When Li12Na3O16RbSi4 (101) (I4/m) is calculated with r2SCAN (remark: may be polar), the surface formation energy is 0.87 J/m^2.